Compound & Space group & Case & Functional & Result \\
\hline
GaAl3P4 & P-43m & Bi on P's site, an ordered alloy & r2SCAN meta-GGA & Bader charge of the Bi atom in charge state +1 -1.18 e; Bader charge of the Bi atom in charge state 0 -1.45 e \\
4H-silicon carbide & #186 & Bi replacing C, 2b site, CN = 4 (Si), d$_{avg}$ = 1.88 Å & r2SCAN meta-GGA & Bader charge of the Bi atom in charge state +2 -1.16 e; Bader charge of the Bi atom in charge state +1 -1.51 e; Bader charge of the Bi atom in charge state 0 -1.49 e \\
ZnInGaO4 & R3m & Bi on In's site & r2SCAN meta-GGA & Bader charge of the Bi atom in charge state +2 2.57 e; Bader charge of the Bi atom in charge state +1 2.20 e; Bader charge of the Bi atom in charge state 0 1.95 e \\
alpha-GeTe & R3m & Bi on Ge's site & r2SCAN+rVV10 & Bader charge of the Bi atom in charge state +1 0.69 e \\